Computed values

| Formula | Space group | Case | Method | Remark | Result |
|---|---|---|---|---|---|
| orthorhombic bismuth metasilicate | Cmc2_1, no. 36 | - | AM05 | doubtful: it includes the strain energy of another functional's geometry | formation energy -1.77 eV/atom |
| Mg-Cu compound MgCu5 | F-43m, no. 216 | neutral Cu monovacancy (6-fold site), 48-atom cell | r2SCAN meta-GGA | - | mean outward shift of the defect site's first shell of neighbours -0.077 Å; largest shift of a host atom 0.096 Å |
| W4MoSi10 | C2/m | - | HSE06 hybrid DFT | - | computed band gap 0.00 eV |
| HoFe2B2 | I4/mmm | - | HSE06 hybrid DFT | - | density of states within about 0.2 eV of the Fermi level 0.270 states/eV per atom; spin polarisation near the Fermi level -32.93 %; largest spin moment on one atom 3.988 μB |